orthorhombic S (C222₁) / r2SCAN+rVV10 shifted to the HSE06 gap / n∞ 2.39 / ε∞ 5.70 / 589 nm refractive index 2.58 / birefringence in the long-wavelength limit 0.494 / optical birefringence at 589 nm 0.687 / Abbe coefficient 7.2 [measured: S (Fddd): refractive index 2.038 (native sulphur); S (α, orthorhombic, Fddd): size of the birefringence 0.288 (at 589 nm)]
monoclinic Gd₄Ga₂O₉ (P2₁/c) / r2SCAN shifted to the HSE06 gap / n∞ 1.90 / ε∞ 3.62 / 589 nm refractive index 1.93 / birefringence in the long-wavelength limit 0.023 / optical birefringence at 589 nm 0.025 / Abbe coefficient 42